Bi$_{3}$InS$_{6}$ (bismuth indium sulfide) (#11), temperature: 300 | r2SCAN | largest principal value of the r2SCAN BTE lattice thermal conductivity tensor at room temperature 1.55 W/m-K | mean κ$_{lat}$ at room temperature with no phonon–isotope scattering (r2SCAN phonon BTE) 0.92 W/m-K | r2SCAN BTE 4ph share of heat-carrying phonon scattering at room temperature 10.9 % | Λ at κ$_{cum}$/κ$_{L}$ = 0.5 (r2SCAN phonon BTE, 300 K) 11.9 nm | κ$_{lat}$ along the a axis at room temperature from the phonon Boltzmann equation in r2SCAN 0.74 W/m-K | lattice thermal conductivity along the b axis at room temperature (BTE, r2SCAN) 1.55 W/m-K
CaZn7O8 (P3m1) | r2SCAN | largest principal value of the r2SCAN BTE lattice thermal conductivity tensor at room temperature 13.91 W/m-K
Cu2 Se2 Si1 Te2 Zn1 (#42) | r2SCAN+rVV10 | largest principal value of the r2SCAN BTE lattice thermal conductivity tensor at room temperature 6.55 W/m-K
Cd1 Cu2 Se2 Sn1 Te2 (#5), temperature: 300 | r2SCAN (remark: without scattering by electrons) | largest principal value of the r2SCAN BTE lattice thermal conductivity tensor at room temperature 4.19 W/m-K | mean κ$_{lat}$ at room temperature with no phonon–isotope scattering (r2SCAN phonon BTE) 4.10 W/m-K | κ$_{lat}$ along the a axis at room temperature from the phonon Boltzmann equation in r2SCAN 3.88 W/m-K | lattice thermal conductivity along the b axis at room temperature (BTE, r2SCAN) 4.19 W/m-K | lattice contribution to the c-axis thermal conductivity at room temperature from Boltzmann transport theory at the r2SCAN level 4.19 W/m-K
gudmundite (FeSbS) | r2SCAN+rVV10 | largest principal value of the r2SCAN BTE lattice thermal conductivity tensor at room temperature 20.41 W/m-K
SrY2Si3O10 (P-1) | r2SCAN | largest principal value of the r2SCAN BTE lattice thermal conductivity tensor at room temperature 3.50 W/m-K
B2 Rb2 Se7 (#15) | r2SCAN | largest principal value of the r2SCAN BTE lattice thermal conductivity tensor at room temperature 1.02 W/m-K
Al4 P6 S18 (#5) | r2SCAN+rVV10 | largest principal value of the r2SCAN BTE lattice thermal conductivity tensor at room temperature 7.92 W/m-K
Al$_{2}$BiSb (aluminum bismuth antimonide) (#122) | r2SCAN+rVV10 | largest principal value of the r2SCAN BTE lattice thermal conductivity tensor at room temperature 19.09 W/m-K
HgCd$_{2}$Te$_{3}$ (mercury cadmium telluride) (#9) | r2SCAN+rVV10 | largest principal value of the r2SCAN BTE lattice thermal conductivity tensor at room temperature 0.94 W/m-K
Br1 Sb2 Se1 (#166) | r2SCAN+rVV10 | largest principal value of the r2SCAN BTE lattice thermal conductivity tensor at room temperature 2.03 W/m-K | isotope effect P = κ$_{pure}$/κ$_{nat}$ − 1 on the lattice thermal conductivity at room temperature in vdW-corrected r2SCAN 0.41 %
Ca2 Ge5 Li2 O13 (#2) | r2SCAN | largest principal value of the r2SCAN BTE lattice thermal conductivity tensor at room temperature 1.70 W/m-K
Ba2ZnSe3 (Pnma) | r2SCAN | largest principal value of the r2SCAN BTE lattice thermal conductivity tensor at room temperature 1.78 W/m-K
CuZn2InSe4 (I-42m) | r2SCAN | largest principal value of the r2SCAN BTE lattice thermal conductivity tensor at room temperature 8.28 W/m-K
AlSnO$_{3}$ (aluminum tin oxide) (#162) | r2SCAN | largest principal value of the r2SCAN BTE lattice thermal conductivity tensor at room temperature 25.30 W/m-K
Ra5MoN5 (C2/m) | r2SCAN+rVV10 | largest principal value of the r2SCAN BTE lattice thermal conductivity tensor at room temperature 1.94 W/m-K
Fe2TiSi (Fm-3m) | r2SCAN | largest principal value of the r2SCAN BTE lattice thermal conductivity tensor at room temperature 78.58 W/m-K | relative increase in r²SCAN κ$_{lat}$ at room temperature on removing phonon-isotope scattering 26.08 %
Li$_{4}$OsH$_{6}$ (lithium osmium hydride) (#167) | r2SCAN | largest principal value of the r2SCAN BTE lattice thermal conductivity tensor at room temperature 5.32 W/m-K
PbGa2O4 (Ama2) | r2SCAN | largest principal value of the r2SCAN BTE lattice thermal conductivity tensor at room temperature 1.32 W/m-K
ordered MgSe$_{0.5}$S$_{0.5}$ (#33), temperature: 300 | r2SCAN | largest principal value of the r2SCAN BTE lattice thermal conductivity tensor at room temperature 12.09 W/m-K | mean κ$_{lat}$ at room temperature with no phonon–isotope scattering (r2SCAN phonon BTE) 11.63 W/m-K | r2SCAN BTE 4ph share of heat-carrying phonon scattering at room temperature 9.3 % | Λ at κ$_{cum}$/κ$_{L}$ = 0.5 (r2SCAN phonon BTE, 300 K) 103.8 nm | κ$_{lat}$ along the a axis at room temperature from the phonon Boltzmann equation in r2SCAN 10.66 W/m-K | lattice thermal conductivity along the b axis at room temperature (BTE, r2SCAN) 10.56 W/m-K
Ba3Si2As4 (C2/c) | r2SCAN | largest principal value of the r2SCAN BTE lattice thermal conductivity tensor at room temperature 1.41 W/m-K | relative increase in r²SCAN κ$_{lat}$ at room temperature on removing phonon-isotope scattering 0.7 %
ordered Cd$_{0.25}$Zn$_{0.75}$Se (#215) | r2SCAN | largest principal value of the r2SCAN BTE lattice thermal conductivity tensor at room temperature 8.34 W/m-K
double perovskite Sr$_{2}$InTaO$_{6}$, temperature: 300 | r2SCAN | largest principal value of the r2SCAN BTE lattice thermal conductivity tensor at room temperature 4.16 W/m-K | mean κ$_{lat}$ at room temperature with no phonon–isotope scattering (r2SCAN phonon BTE) 4.03 W/m-K | r2SCAN BTE 4ph share of heat-carrying phonon scattering at room temperature 9.0 % | Λ at κ$_{cum}$/κ$_{L}$ = 0.5 (r2SCAN phonon BTE, 300 K) 24.5 nm | κ$_{lat}$ along the a axis at room temperature from the phonon Boltzmann equation in r2SCAN 3.98 W/m-K | lattice thermal conductivity along the b axis at room temperature (BTE, r2SCAN) 3.93 W/m-K
Rb2Sn2O3 (I213) | r2SCAN+rVV10 | largest principal value of the r2SCAN BTE lattice thermal conductivity tensor at room temperature 1.35 W/m-K
Ag2CdSiS4 (I-42m) | r2SCAN | largest principal value of the r2SCAN BTE lattice thermal conductivity tensor at room temperature 0.66 W/m-K
chalcopyrite ZnGeAs$_{2}$ (#122) | r2SCAN | largest principal value of the r2SCAN BTE lattice thermal conductivity tensor at room temperature 20.07 W/m-K
Cu2GaAlSe2S2 (C2) | r2SCAN | largest principal value of the r2SCAN BTE lattice thermal conductivity tensor at room temperature 6.88 W/m-K
Sr$_{2}$SnS$_{4}$ (strontium tin sulfide) (#62) | r2SCAN | largest principal value of the r2SCAN BTE lattice thermal conductivity tensor at room temperature 2.93 W/m-K
AgZn$_{3}$GaS$_{5}$ (silver zinc gallium sulfide) (#1) | r2SCAN | largest principal value of the r2SCAN BTE lattice thermal conductivity tensor at room temperature 5.37 W/m-K
pyrochlore Sm$_{2}$Sn$_{2}$O$_{7}$, temperature: 300 | r2SCAN | largest principal value of the r2SCAN BTE lattice thermal conductivity tensor at room temperature 5.08 W/m-K | mean κ$_{lat}$ at room temperature with no phonon–isotope scattering (r2SCAN phonon BTE) 5.14 W/m-K | r2SCAN BTE 4ph share of heat-carrying phonon scattering at room temperature 7.7 % | Λ at κ$_{cum}$/κ$_{L}$ = 0.5 (r2SCAN phonon BTE, 300 K) 90.9 nm | κ$_{lat}$ along the a axis at room temperature from the phonon Boltzmann equation in r2SCAN 5.08 W/m-K | lattice thermal conductivity along the b axis at room temperature (BTE, r2SCAN) 5.08 W/m-K
Cu2 Ge1 Hg1 S3 Se1 (#8) | r2SCAN | largest principal value of the r2SCAN BTE lattice thermal conductivity tensor at room temperature 1.87 W/m-K
wurtzite-derived MgGeN$_{2}$ | r2SCAN | largest principal value of the r2SCAN BTE lattice thermal conductivity tensor at room temperature 67.59 W/m-K